Calculated properties

LDA gives BiPt16Sb (C2/m, No. 12) (remark: doubtful: it includes the strain energy of another functional's geometry) an energy of mixing from Pt8Sb and Pt8Bi in the I4/mmm structure of 0.977 meV/atom.